First-principles data

1. Ti(NH2)Cp adsorbed on N/Ti-terminated TiN(100): optB88-vdW//rev-vdW-DF2 (remark: the same calculation in rev-vdW-DF2 missed its lab check) formation energy ΔEf with respect to solid titanium and gaseous CH₄, NH₃ and H₂ 2.96 eV
2. C2 surface species on tetragonal MoSi₂(110) with Mo and Si in the outermost layer: rev-vdW-DF2 (remark: this method missed its lab check) formation energy (reference species: CH₄(g), H₂(g)) 3.11 eV
3. Cl on O's site in amorphous InGaZnO4 of low density (4.75 g/cm³), at an O site originally bonded to Ga at 1.88 Å, In at 2.10 Å, In at 2.22 Å, Zn at 2.48 Å, Fermi level at the conduction band minimum, against ½Cl2 and ½O2: HSE (remark: a learned potential made the glass; not checked against measurements; one site in one model; may include the glass's own relaxation; includes a lasting rearrangement of the glass) defect formation energy E^f[X^q] for q = -1 1.94 eV
4. Mo(CH3NCH2)(N(CH3)2)3 adsorbed on Mo(110) precovered with 24.0 B per nm², 1.75 nm² cell: rev-vdW-DF2 (remark: this method missed its lab check on clean surfaces; the search may have missed a lower arrangement of the layer) formation energy ΔEf with respect to solid molybdenum and gaseous CH₄, NH₃ and H₂ 4.58 eV, adsorption energy penalty vs. the clean surface (positive = weaker binding) -0.11 eV
5. CCHCHC on CN-precovered Ru(0001) (2.0 CN/nm²), lateral cell area: 1.02 nm²: r2SCAN+rVV10//rev-vdW-DF2 (remark: the same calculation in rev-vdW-DF2 missed its lab check on clean surfaces) formation energy (reference species: CH₄(g), H₂(g)) 3.95 eV, adsorption energy penalty vs. the clean surface (positive = weaker binding) 0.14 eV
6. CH₂CCHCH/Rh(111): rev-vdW-DF2 (remark: this method missed its lab check) formation energy (reference species: CH₄(g), H₂(g)) 3.36 eV
7. near-interfacial V_Si center in a HfO₂-on-Si(001) stack, 4.6 Å into the Si from interface 1, the upper (001) face of Si against HfO2, at a site bonded to 4 Si, Fermi level at the VBM of Si, against Si: r²SCAN (remark: one site in one model; the defect moves or rebonds away from this site; not checked against measurements) E^f (q = 0) 2.38 eV, E^f (q = -2) 4.02 eV
8. holes self-trapped as a peroxide in the +2 charge state in amorphous indium zinc oxide (In:Zn atomic ratio 5:1), on atoms within a few Å of an O site at the top of the valence band, originally bonded to Zn at 1.94 Å, In at 2.08 Å, In at 2.11 Å, Zn at 2.18 Å, Fermi level at the conduction band minimum, against the perfect film: r²SCAN (remark: a learned potential made the glass; not checked against measurements, and a related check on crystals missed; one site in one model) defect formation energy E^f[X^q] for q = +2 1.75 eV
9. peroxide center from intrinsic hole trapping (q = +2) in amorphous indium-gallium-zinc oxide with a metal atom ratio of 10:1:1, on atoms within a few Å of an O site at the top of the valence band, originally bonded to Zn at 2.08 Å, In at 2.10 Å, In at 2.11 Å, In at 2.21 Å, Fermi level at the conduction band minimum, against the perfect film: DD-PBE0 (remark: a learned potential made the glass; not checked against measurements, and a related check on crystals missed; one site in one model) defect formation energy E^f[X^q] for q = +2 3.22 eV
10. interstitial O in amorphous Ga2O3, at a site where it rests at charge 0 as a peroxide ion, with O bonded to Ga at 1.88 Å, Ga at 2.08 Å, and O bonded to Ga at 1.88 Å, Ga at 2.01 Å, Fermi level at the conduction band minimum, against ½O2: r²SCAN (remark: a learned potential made the glass; not checked against measurements, and a related check on crystals missed; one site in one model) defect formation energy E^f[X^q] for q = 0 0.96 eV, defect formation energy E^f[X^q] for q = -2 -2.46 eV
11. O-site F dopant in amorphous InGaZnO (In/Ga/Zn = 1/3/2), O site, d(Ga–O) = 1.87, 1.87, 1.88 Å in the defect-free cell, EF = E_CBM, chemical potentials from ½F₂ and ½O₂: HSE (remark: a learned potential made the glass; not checked against measurements; one site in one model) defect formation energy E^f[X^q] for q = +1 0.50 eV, defect formation energy E^f[X^q] for q = -1 1.59 eV
12. Mo(N(CH3)2)2 adsorbed on Mo/N-terminated β-Mo2N(001): r2SCAN+rVV10//rev-vdW-DF2 (remark: the same calculation in rev-vdW-DF2 missed its lab check) formation energy ΔEf with respect to solid molybdenum and gaseous CH₄, NH₃ and H₂ 2.45 eV
13. single vacancy at the (311) surface of face-centered cubic aluminum, ideal bulk termination: GGA-PBEsol (remark: not checked against measurements) formation energy E_f, bulk reference 0.22 eV
14. CH₃CH(CH₂)NCH on Al/Co-terminated CoAl(110): optB88-vdW//rev-vdW-DF2 (remark: the same calculation in rev-vdW-DF2 missed its lab check) reaction energy to form it from the gases CH₄, NH₃ and H₂ 2.89 eV
15. IrHF₅/Ir(111): r2SCAN+rVV10//rev-vdW-DF2 (remark: the same calculation in rev-vdW-DF2 missed its lab check; some starts fell apart, so it may be short-lived) formation energy referenced to solid Ir and gas-phase HF and H₂ 2.18 eV
16. cyclo[CCCHCHCH] adsorbed on Al-terminated Al3Ti(110): optB88-vdW//rev-vdW-DF2 (remark: the same calculation in rev-vdW-DF2 missed its lab check) formation energy (reference species: CH₄(g), H₂(g)) 5.79 eV
17. CH₂C/W(110): rev-vdW-DF2 (remark: this method missed its lab check) formation energy (reference species: CH₄(g), H₂(g)) 1.09 eV
18. AlH(acac)* on Co(0001), acac: acetylacetonate: r2SCAN+rVV10//rev-vdW-DF2 (remark: the same calculation in rev-vdW-DF2 missed its lab check) formation energy ΔEf with respect to solid aluminum and gaseous CH₄, H₂O and H₂ 2.47 eV
19. CH₂ adsorbed on Ru/Si-terminated CsCl-type RuSi(110): RPBE//rev-vdW-DF2 (remark: the same calculation in rev-vdW-DF2 missed its lab check) formation energy (reference species: CH₄(g), H₂(g)) 1.83 eV
20. adsorbed WF₂ on Si-terminated tetragonal WSi₂(112): r2SCAN+rVV10//rev-vdW-DF2 (remark: the same calculation in rev-vdW-DF2 missed its lab check; some starts fell apart, so it may be short-lived) formation energy referenced to solid W and gas-phase HF and H₂ -1.40 eV
21. BBB on Ni/Si-terminated NiSi(111): RPBE//rev-vdW-DF2 (remark: the same calculation in rev-vdW-DF2 missed its lab check; the surface itself rearranges) formation energy (reference species: BH₃(g), H₂(g)) -1.34 eV
22. amorphous indium gallium zinc oxide (In:Ga:Zn = 3:2:1 in atomic ratio) with interstitial hydrogen, averaged over sites, Fermi level at EC, chemical potential from ½H₂: HSE (remark: a learned potential made the glass; not checked against measurements; some of its traps are shallow in r2SCAN, and may ionise in a larger cell) defect formation energy E^f[X^q] for q = -1 0.75 eV
23. CH₂C on Si/Ti-terminated Ti₅Si₃(0001): RPBE//rev-vdW-DF2 (remark: the same calculation in rev-vdW-DF2 missed its lab check; its magnetic state may differ from rev-vdW-DF2's; the program warned about an electronic state) formation energy (reference species: CH₄(g), H₂(g)) 2.19 eV
24. CH₂N(CH₂)CHCH on δ-Ni₂Si(100), Ni-terminated, in the b < a < c axis setting: rev-vdW-DF2 (remark: this method missed its lab check) reaction energy to form it from the gases CH₄, NH₃ and H₂ 4.63 eV